Simulation summary

crystal, symmetry, system, method, remark, result
ruthenium aluminide (RuAl), "Pm-3m, no. 221", "W at the Ru position, Δμ_i ≤ 0 and vacancy E_f ≥ 0 as the only bounds on the rich limits, no limits from other compounds", RPBE on r²SCAN geometries, not checked against measurements, "solution energy (Ru-rich, W from bulk W) 1.37 eV; solution energy (Al-rich, W from bulk W) 0.10 eV"
interstitial Na in amorphous Si2N2O, -, "in charge state +1, E_F = (E_VBM + E_CBM)/2, averaged over the most favourable site per cell", r²SCAN, not checked against measurements; a learned potential made the glass; the guest binds to a flaw of the glass in some cells, solution energy (against bulk Na) -1.35 eV; solution energy (against a free Na atom) -2.43 eV
tungsten (W), "Im-3m, no. 229", substitutional Ti, r²SCAN, not checked against measurements, solution energy (against bulk Ti) -0.81 eV
amorphous HfAl2O5, -, "one H2O molecule, at one cell's lowest site, centred 0.94 Å from the nearest atom of the undisturbed glass, closest contact H to O 1.38 Å", PBE0-D3(BJ) on r²SCAN+rVV10 geometries, "not checked against measurements; a learned potential made the glass; bonds of the glass change; for the intact gas, which may also react with the glass; counted from a lower form of the glass", "solution energy (from the free gas, negative if bound) -0.66 eV"
Nb2O5 (amorphous), -, "one Ar atom, most favorable site in one cell, center to nearest glass atom 2.89 Å before insertion, shortest contact after insertion 2.95 Å for Ar–O", r²SCAN on r²SCAN+rVV10 geometries, not checked against measurements; a learned potential made the glass, "solution energy (from the free gas, negative if bound) 0.07 eV"
interstitial Cu in amorphous WO3, -, "in charge state +2, E_F = (E_VBM + E_CBM)/2, averaged over the most favourable site per cell", PBEsol on r²SCAN geometries, not checked against measurements; a learned potential made the glass; the glass settled further in some cells, solution energy (against bulk Cu) -1.20 eV; solution energy (against a free Cu atom) -5.28 eV
interstitial Al in amorphous InGaZnO4, -, "in charge state +3, E_F = (E_VBM + E_CBM)/2, averaged over the most favourable site per cell", PBEsol on r²SCAN geometries, not checked against measurements; a learned potential made the glass, solution energy (against bulk Al) -6.59 eV; solution energy (against a free Al atom) -10.40 eV
"H-containing amorphous SiBCN (8 at.% H, simulated as Si28B24N54C8H10)", -, "one Ne atom, most favorable site in one cell, center to nearest glass atom 3.16 Å before insertion, shortest contact after insertion 3.17 Å for Ne–H", PBE0-D3(BJ) on r²SCAN+rVV10 geometries, not checked against measurements; the glass is a bond-switching model, "solution energy (from the free gas, negative if bound) -0.10 eV"
copper dialuminide (CuAl2), "I4/mcm, no. 140", "Li at the Cu position, Δμ_i ≤ 0 and vacancy E_f ≥ 0 as the only bounds on the rich limits, no limits from other compounds", optB86b-vdW on r²SCAN geometries, not checked against measurements, "solution energy (Cu-rich, Li from bulk Li) 0.56 eV; solution energy (Al-rich, Li from bulk Li) 0.08 eV"
molybdenum (Mo), "Im-3m, no. 229", "bound vacancy–argon pair, Ar coordinated by 14 Mo, vacancy formation energy included, referenced to Ar gas", PBEsol on rescaled r²SCAN geometries, not checked against measurements, solution energy (without zero-point energy) 7.76 eV; solution energy (with zero-point energy from r2SCAN) 7.79 eV
H-free amorphous silicon oxycarbide with 9 at.% C (Si42C10O64 model), -, "one Xe atom, most favorable site in one cell, center to nearest glass atom 3.46 Å before insertion, shortest contact after insertion 3.49 Å for Xe–O", rev-vdW-DF2 on r²SCAN+rVV10 geometries, not checked against measurements; the glass is a bond-switching model, "solution energy (from the free gas, negative if bound) -0.40 eV"
"a-SiCN:H (21 at.% H, Si46N32C26H28)", -, "one Xe atom, most favorable site in one cell, center to nearest glass atom 2.35 Å before insertion, shortest contact after insertion 2.47 Å for Xe–H", PBE0-D3(BJ) on r²SCAN+rVV10 geometries, not checked against measurements; the glass is a bond-switching model; bonds of the glass change; counted from a lower form of the glass, "solution energy (from the free gas, negative if bound) -0.35 eV"
single Mo impurity atom in fluorosilicate glass (FSG) (SiOF) with 7% F, -, "in charge state +1, E_F = (E_VBM + E_CBM)/2, averaged over the most favourable site per cell", PBEsol on r²SCAN geometries, not checked against measurements; the glass is a bond-switching model, solution energy (against bulk Mo) 5.59 eV; solution energy (against a free Mo atom) -1.52 eV
a-SiC:H with 42 at.% H (modeled as Si40C44H60), -, "one CO2 molecule, most favorable site in one cell, center to nearest glass atom 2.25 Å before insertion, shortest contact after insertion 2.35 Å for O–H", r²SCAN on r²SCAN+rVV10 geometries, "not checked against measurements; the glass is a bond-switching model; for the intact gas, which may also react with the glass", "solution energy (from the free gas, negative if bound) 0.13 eV"
Cu, Fm-3m, "interstitial C, most stable site, C next to 6 Cu, C taken from CH4 with release of H2", r²SCAN+rVV10 on rescaled r²SCAN geometries, the same calculation in r2SCAN missed its lab check on heats of solution, solution energy (without zero-point energy) 3.88 eV; solution energy (with zero-point energy from r2SCAN) 3.32 eV
an extra Cu atom in amorphous Sc2O3, -, "charge +1, Fermi level at mid-gap, mean over cells' lowest sites", r²SCAN+rVV10 on r²SCAN geometries, not checked against measurements; a learned potential made the glass, solution energy (against bulk Cu) 0.77 eV; solution energy (against a free Cu atom) -3.37 eV
an extra K atom in amorphous La2O3, -, "charge +1, Fermi level at mid-gap, mean over cells' lowest sites", r²SCAN+rVV10 on r²SCAN geometries, not checked against measurements; a learned potential made the glass; the glass settled further in some cells, solution energy (against bulk K) -1.25 eV; solution energy (against a free K atom) -2.17 eV
interstitial In in amorphous TaN, -, "seeded in the largest open-volume sites and relaxed, site-averaged", RPBE on r²SCAN geometries, not checked against measurements; a learned potential made the glass, solution energy (against bulk In) 2.01 eV
interstitial Mo in amorphous W4N, -, "seeded in the largest open-volume sites and relaxed, site-averaged", r²SCAN, not checked against measurements; a learned potential made the glass, solution energy (against bulk Mo) 0.91 eV
one excess Ru atom in amorphous Si-rich silicon nitride (SiN) hydrogenated to 13 at.% H, -, "in charge state +2, E_F = (E_VBM + E_CBM)/2, averaged over the most favourable site per cell", r²SCAN+rVV10 on r²SCAN geometries, not checked against measurements; the glass is a bond-switching model, solution energy (against bulk Ru) 2.75 eV; solution energy (against a free Ru atom) -3.92 eV
interstitial La in amorphous W2N, -, "seeded in the largest open-volume sites and relaxed, site-averaged", PBEsol on r²SCAN geometries, not checked against measurements; a learned potential made the glass, solution energy (against bulk La) -1.79 eV
TiSi2, Fddd, interstitial Li, PBEsol on r²SCAN geometries, not checked against measurements, solution energy (against bulk Li) 2.47 eV
interstitial Mo in amorphous SiBCN containing 8% H, -, "charge 0 e, most stable site in each amorphous cell, cell-averaged", PBEsol on r²SCAN geometries, not checked against measurements; the glass is a bond-switching model; the guest binds to a flaw of the glass in some cells; the glass settled further in some cells; this method may prefer other sites, solution energy (against bulk Mo) 0.46 eV; solution energy (against a free Mo atom) -6.66 eV
hafnium (Hf), "P63/mmc, no. 194", substitutional Cu, optB86b-vdW on r²SCAN geometries, not checked against measurements, solution energy (against bulk Cu) 0.50 eV
"a-SiCN:H (39 at.% H, Si36N22C28H54)", -, "one CO2 molecule, most favorable site in one cell, center to nearest glass atom 2.77 Å before insertion, shortest contact after insertion 2.52 Å for O–H", rev-vdW-DF2 on r²SCAN+rVV10 geometries, "not checked against measurements; the glass is a bond-switching model; for the intact gas, which may also react with the glass", "solution energy (from the free gas, negative if bound) -0.42 eV"
zirconium nitride (ZrN), "Fm-3m, no. 225", Ag at the Zr position, RPBE on r²SCAN geometries, not checked against measurements, solution energy (against bulk Ag and bulk Zr) 4.77 eV
tantalum carbide (TaC), "Fm-3m, no. 225", "Ru at the C position, Δμ_i ≤ 0 and vacancy E_f ≥ 0 as the only bounds on the rich limits, no limits from other compounds", r²SCAN, not checked against measurements, "solution energy (Ta-rich, Ru from bulk Ru) 4.93 eV; solution energy (C-rich, Ru from bulk Ru) 5.56 eV"
an extra Co atom in amorphous SiOCN with 11% H, -, "charge +2, Fermi level at mid-gap, mean over cells' lowest sites", r²SCAN+rVV10 on r²SCAN geometries, not checked against measurements; the glass is a bond-switching model, solution energy (against bulk Co) 4.14 eV; solution energy (against a free Co atom) -0.75 eV
interstitial Sn in amorphous W2C, -, "seeded in the largest open-volume sites and relaxed, site-averaged", PBEsol on r²SCAN geometries, not checked against measurements; a learned potential made the glass, solution energy (against bulk Sn) 2.10 eV
hydrogenated amorphous carbon (a-C:H) with 36% H (modelled as C96H54), -, "one N2 molecule, at one cell's lowest site, centred 2.15 Å from the nearest atom of the undisturbed glass, closest contact N to H 2.16 Å", r²SCAN on r²SCAN+rVV10 geometries, "not checked against measurements; the glass is a bond-switching model; for the intact gas, which may also react with the glass", "solution energy (from the free gas, negative if bound) 0.57 eV"
amorphous SiOCN with 11% H (modelled as Si40O40N18C10H14), -, "one CO2 molecule, at one cell's lowest site, centred 2.66 Å from the nearest atom of the undisturbed glass, closest contact O to H 2.09 Å", r²SCAN on r²SCAN+rVV10 geometries, "not checked against measurements; the glass is a bond-switching model; for the intact gas, which may also react with the glass", "solution energy (from the free gas, negative if bound) -0.16 eV"
an extra Ag atom in amorphous WSi2, -, "relaxed from the largest voids, mean over sites", RPBE on r²SCAN geometries, not checked against measurements; a learned potential made the glass, solution energy (against bulk Ag) 0.74 eV